DFT results

PBE+D3(BJ) run on TaTiS2Se2 [C2/m], nanosheet, thickness 1 layer finished: average nearest-neighbor distance = 2.482 angstrom, vertical height h between the lowest and highest atoms = 3.286 angstrom, lattice parameter a = 3.406 angstrom, lattice constant b = 5.922 angstrom
PBEsol run on CoAg [R-3m], (11-20) facet, 4.0 Å slab finished: average nearest-neighbor distance = 2.466 angstrom, z_max − z_min of the slab's atomic positions = 2.847 angstrom, smallest interatomic separation = 2.118 angstrom
PBEsol run on ScInN2, thin film exposing the (100) face, ~10 Å thick ({110} of the parent cubic lattice), outermost Sc replaced by Y finished: average nearest-neighbor distance = 2.206 angstrom, vertical height h between the lowest and highest atoms = 8.139 angstrom, distance from a substituent to the closest unsubstituted atom of the slab = 2.190 angstrom
PBEsol run on fcc Co, (001) facet, 20.8 Å slab finished: average nearest-neighbor distance = 2.429 angstrom, z_max − z_min of the slab's atomic positions = 18.95 angstrom, smallest interatomic separation = 2.401 angstrom
r2SCAN run on Cd2SSe [P6_3mc], (10-10) facet, 11.0 Å slab finished: average nearest-neighbor distance = 2.523 angstrom, z_max − z_min of the slab's atomic positions = 10.08 angstrom, smallest interatomic separation = 2.379 angstrom
PBE+D3(BJ) run on Sb2Se2Te [R3m], sheet, 2 layers finished: average nearest-neighbor distance = 2.908 angstrom, vertical height h between the lowest and highest atoms = 16.58 angstrom, mean interlayer d-spacing = 9.618 angstrom
PBEsol run on Cd2HgSeTe2 [P3m1], (11-20) facet, 6.8 Å slab finished: average nearest-neighbor distance = 2.687 angstrom, z_max − z_min of the slab's atomic positions = 5.053 angstrom, smallest interatomic separation = 2.583 angstrom
PBEsol run on FeCoNiAl [P4mm], (110) surface, 4.1 Å film finished: average nearest-neighbor distance = 2.352 angstrom, z_max − z_min of the slab's atomic positions = 2.474 angstrom, smallest interatomic separation = 2.285 angstrom
PBE run on B11 TiAg [P4/nmm], (100) facet, 7.3 Å slab finished: average nearest-neighbor distance = 2.780 angstrom, z_max − z_min of the slab's atomic positions = 5.915 angstrom, smallest interatomic separation = 2.661 angstrom
PBEsol run on NaCl-type ScS, (110) facet, 7.3 Å slab finished: average nearest-neighbor distance = 2.510 angstrom, z_max − z_min of the slab's atomic positions = 5.667 angstrom, smallest interatomic separation = 2.434 angstrom
PBEsol run on Mn2CoNi [P4/mmm], (110) surface, 4.0 Å film finished: average nearest-neighbor distance = 2.377 angstrom, z_max − z_min of the slab's atomic positions = 2.100 angstrom, smallest interatomic separation = 2.370 angstrom
r2SCAN run on wurtzite InSb, (11-20) facet, 4.7 Å slab finished: average nearest-neighbor distance = 2.788 angstrom, z_max − z_min of the slab's atomic positions = 2.912 angstrom, smallest interatomic separation = 2.788 angstrom
PBEsol run on InGaAlP3 [Imm2], (010) facet, 7.9 Å slab finished: average nearest-neighbor distance = 2.373 angstrom, z_max − z_min of the slab's atomic positions = 6.475 angstrom, smallest interatomic separation = 2.329 angstrom
PBE run on TiNbO4 [I-4m2], (100) surface, 7.8 Å film finished: average nearest-neighbor distance = 1.889 angstrom, z_max − z_min of the slab's atomic positions = 6.234 angstrom, smallest interatomic separation = 1.801 angstrom
PBEsol run on MoP2 [C2/m], (100) surface, 3.7 Å film finished: average nearest-neighbor distance = 2.421 angstrom, z_max − z_min of the slab's atomic positions = 1.854 angstrom, smallest interatomic separation = 2.420 angstrom
PBE run on MgZnO2 [R3m], (11-20) facet, 4.9 Å slab finished: average nearest-neighbor distance = 1.905 angstrom, z_max − z_min of the slab's atomic positions = 3.272 angstrom, smallest interatomic separation = 1.864 angstrom